When tetragonal BiMgO₂F (space group P4mm) is calculated with r²SCAN+rVV10, the calculated minimum direct band gap is 3.11 eV and the calculated electronic band gap Eg with SOC included is 2.42 eV.
We ran r²SCAN on monoclinic NaNd₂RuO₆ (space group P2₁/c) (remark: 4f levels left out) and found that its calculated minimum direct band gap is 1.56 eV.